Calculated properties

| Crystal | Case | Theory | Remark | Result |
|---|---|---|---|---|
| Si on the Sc site at the Σ11 (113)[1-10] symmetric tilt grain boundary in L1_2 Al$_3$Sc | area per solute atom of 1.11 nm² | DFT (r2SCAN) | not checked against measurements | Rice-Wang change in the work of separation per solute atom (negative if embrittling) (solute at its most stable site on either fracture surface) -0.14 eV; change in the work of separation per area (solute at its most stable site on either fracture surface) -0.02 J/m²; free-surface segregation energy from a substitutional site in bulk Al3Sc (negative if bound) (solute at its most stable site on either fracture surface) -1.50 eV |
| (2×1)-reconstructed Si$_{0.5}$Ge$_{0.5}$(100) surface with each dimer atom capped by a single H | band of the symmetric Si-C stretch of CH3 bonded to Si (one mode per cell) at the reacting site after the step Si-H* + SiMe3(NMe2) → Si-SiMe3* + HNMe2, in-plane cell area of 1.2 nm² | r²SCAN+rVV10 | one random arrangement of the alloy; the product may have lower forms | harmonic wavenumber 625 cm-1; harmonic wavenumber with D in place of H 560 cm-1 |